F interstitial in amorphous In-Ga-O (In:Ga = 2:1), at a site where it rests at charge -1 as a fluoride ion, with F bonded to Ga at 1.98 Å, In at 2.21 Å, In at 2.35 Å, Fermi level at the conduction band minimum, against ½F2 / HSE06 (relaxed in HSE06) (remark: a learned potential made the glass; not checked against measurements; one site in one model) / ΔE_f (charge -1): -3.38 eV
Pt(CO)2 adsorbed on Si-terminated PtSi(011) (axes b < a < c) / optB88-vdW//rev-vdW-DF2 (remark: the same calculation in rev-vdW-DF2 missed its lab check) / energy of formation from Pt(s), CH4(g), H2O(g) and H2(g): 2.83 eV
interstitial O in amorphous In-Ga-Zn oxide (In:Ga:Zn = 5:1:3), at a site where it rests at charge 0 as a peroxide ion, with O bonded to Zn at 1.97 Å, In at 2.35 Å, and O bonded to In at 2.11 Å, In at 2.16 Å, Fermi level at the conduction band minimum, against ½O2 / HISS (remark: a learned potential made the glass; not checked against measurements, and a related check on crystals missed; one site in one model) / ΔE_f (charge 0): 1.08 eV / ΔE_f (charge -2): -0.69 eV
interstitial H near the interface of Al2O3 on As-terminated In0.5Ga0.5As(001), 1.2 Å into the In0.5Ga0.5As from interface 2, the lower As-terminated (001) face of In0.5Ga0.5As against Al2O3, bonded to 1 As at charge +1, bonded to 1 As at charge -1, Fermi level at the VBM of In0.5Ga0.5As, against H2 molecules / DFT (r2SCAN) (remark: one site in one model; not checked against measurements) / ΔE_f, charge state +1: -0.49 eV / ΔE_f, charge state 0: 1.36 eV
Al(CH3)I adsorbed on Mo(110) / rev-vdW-DF2 (remark: this method missed its lab check; an adsorbate has partly split; a pose with a barely broken bond is lower; some starts fell apart, so it may be short-lived) / energy of formation from Al(s), CH4(g), HI(g) and H2(g): -2.98 eV
CH3C(C)CH3 on Al-terminated γ-TiAl(110) / rev-vdW-DF2 (remark: this method missed its lab check) / formation energy referenced to gas-phase CH4 and H2: 3.10 eV
Ta(CH3)I4 adsorbed on Al-terminated Al3Ta(110) / optB88-vdW//rev-vdW-DF2 (remark: the same calculation in rev-vdW-DF2 missed its lab check) / energy of formation from Ta(s), CH4(g), HI(g) and H2(g): -4.57 eV
CH3NHCH2CH2/NiSi(111) with mixed Ni/Si termination / r2SCAN+rVV10//rev-vdW-DF2 (remark: the same calculation in rev-vdW-DF2 missed its lab check) / formation energy w.r.t. CH4(g) + NH3(g) + H2(g): 1.05 eV
Ti(CH3NCH2)(N(CH3)2) adsorbed on Si/Ti-terminated C54-TiSi2(131) (axes a < b < c) / RPBE//rev-vdW-DF2 (remark: the same calculation in rev-vdW-DF2 missed its lab check) / energy of formation from Ti(s), CH4(g), NH3(g) and H2(g): 2.46 eV
interstitial H near the interface of Hf0.5Zr0.5O2/SiO2 on Si(001), 2.8 Å into the amorphous SiO2 from interface 3, the second interface of SiO2 with Hf0.5Zr0.5O2, bonded to 1 O at charge +1, bonded to 1 Si at charge -1, Fermi level at the VBM of Si, against H2 molecules / hybrid DFT (HSE06) (remark: one site in one model; includes a wider rearrangement of the stack; not checked against measurements) / ΔE_f, charge state -1: 1.26 eV
one N atom replacing one O atom in amorphous In-Ga oxide (In:Ga atomic ratio 1:2), at an O site originally bonded to Ga at 1.84 Å, Ga at 1.88 Å, In at 2.17 Å, Fermi level at the conduction band minimum, against ½N2 and ½O2 / HSE06 (relaxed in HSE06) (remark: a learned potential made the glass; not checked against measurements, and a related check on crystals missed; one site in one model; includes a lasting rearrangement of the glass) / ΔE_f (charge +1): 5.47 eV
F on O's site in amorphous InGaZnO4 of low density (5.24 g/cm³), at an O site originally bonded to Zn at 2.02 Å, Zn at 2.04 Å, In at 2.22 Å, In at 2.23 Å, Fermi level at the conduction band minimum, against ½F2 and ½O2 / HISS (remark: a learned potential made the glass; not checked against measurements; one site in one model) / ΔE_f (charge +1): -0.60 eV / ΔE_f (charge -1): 0.03 eV
H(ads) on Al3Sc(111) with Al/Sc termination and 14.6 N(ads) per nm² already present, 1.16 nm² cell / RPBE//rev-vdW-DF2 (remark: the same calculation in rev-vdW-DF2 missed its lab check on clean surfaces; the surface itself rearranges; the layer rearranges into a lower form than its reference; may include a further rebuilding of the surface) / E_form (ref. H2(g)): -0.76 eV / adsorption energy relative to that on the clean surface (positive = destabilized): -0.46 eV
Mo(HCl)(NH2)Cl3/β-Mo2N(001) (mixed Mo/N termination) / rev-vdW-DF2 (remark: this method missed its lab check) / energy of formation from Mo(s), HCl(g), NH3(g) and H2(g): -6.33 eV
RuH2(PF3)3 adsorption on Ru/Si-terminated CsCl-type RuSi(110) / RPBE//rev-vdW-DF2 (remark: the same calculation in rev-vdW-DF2 missed its lab check) / energy of formation from Ru(s), HF(g), PH3(g) and H2(g): -5.01 eV
CH2CHC adsorbed on (100)-oriented, Co/Si-terminated CoSi after prior adsorption of 9.4 SiCl per nm², 1.17 nm² cell / RPBE//rev-vdW-DF2 (remark: the same calculation in rev-vdW-DF2 missed its lab check on clean surfaces; the layer rearranges into a higher form than its reference, and a lower one may exist) / formation energy referenced to gas-phase CH4 and H2: 7.77 eV / adsorption energy relative to that on the clean surface (positive = destabilized): 3.46 eV
C interstitial at SiO2/4H-SiC interfaces on the two polar faces, 0.5 Å into the 4H-SiC from interface 1, the Si face, (0001), of 4H-SiC against SiO2, bonded to 2 C + 1 Si at charge +2, bonded to 1 C + 3 Si at charge -2, Fermi level at the VBM of 4H-SiC, against graphite / hybrid DFT (HSE06) (remark: one site in one model; its depth differs with its charge; not checked against measurements) / ΔE_f, charge state -2: 10.79 eV
Ti(CH3)2Cl2 adsorbed on Al-terminated Al3Ti(110) / optB88-vdW//rev-vdW-DF2 (remark: the same calculation in rev-vdW-DF2 missed its lab check) / energy of formation from Ti(s), CH4(g), HCl(g) and H2(g): -3.36 eV
H interstitial near the o-HfO2(100)/a-SiO2 interface, 0.8 Å into the amorphous SiO2 from interface 2, bonded to 1 O at charge +1, bonded to 2 Hf at charge -1, Fermi level at the VBM of orthorhombic HfO2, against H2 molecules / hybrid DFT (HSE06) (remark: one site in one model; not checked against measurements) / ΔE_f, charge state +1: -4.02 eV
Si-terminated hexagonal MoSi2(10-11) with adsorbed SiCl3 / optB88-vdW//rev-vdW-DF2 (remark: the same calculation in rev-vdW-DF2 missed its lab check) / formation energy w.r.t. HCl(g) + SiH4(g) + H2(g): -3.21 eV
fluorine interstitial defect in amorphous In-Ga-Zn oxide of metal composition In:Ga:Zn = 3:2:1, at a site where it rests at charge -1 as a fluoride ion, with F bonded to In at 2.14 Å, In at 2.26 Å, Ga at 2.31 Å, Fermi level at the conduction band minimum, against ½F2 / HSE06 (relaxed in HSE06) (remark: a learned potential made the glass; not checked against measurements; one site in one model) / ΔE_f (charge -1): -2.48 eV
one F atom replacing one O atom in amorphous In-Zn oxide (In:Zn atomic ratio 5:1), at an O site originally bonded to In at 2.10 Å, In at 2.11 Å, In at 2.15 Å, Fermi level at the conduction band minimum, against ½F2 and ½O2 / hybrid DFT (HSE06) (remark: a learned potential made the glass; not checked against measurements; one site in one model; may include the glass's own relaxation) / ΔE_f (charge +1): -1.61 eV
vacant O site near the boundary between non-crystalline HfO2 and non-crystalline In3GaZn2O8, 0.1 Å into the amorphous HfO2 from interface 1, at a site bonded to 2 Hf + 1 Zn, Fermi level at the VBM of amorphous In3GaZn2O8, against O2 molecules / hybrid DFT (HSE06) (remark: one site in one model; not converged with the cell's size; a lower structure may be missing; not checked against measurements) / ΔE_f, charge state +2: -1.78 eV
interstitial O in non-crystalline Ga2O3, at a site where it rests at charge 0 as a peroxide ion, with O bonded to Ga at 1.95 Å, Ga at 1.97 Å, and O bonded to Ga at 1.91 Å, Ga at 2.03 Å, Fermi level at the conduction band minimum, against ½O2 / hybrid DFT (HSE06) (remark: a learned potential made the glass; not checked against measurements, and a related check on crystals missed; a single hole may be bound too weakly; one site in one model) / ΔE_f (charge -1): -0.32 eV